{"formula": "monoclinic ordered GeS0.5Se0.5Te", "sg": "P2, monoclinic", "case": "lattice parameters set to Sn2SSeTe2 values", "xc": "DFT-PBEsol", "median optical transition energy E_med [eV]": 1.654}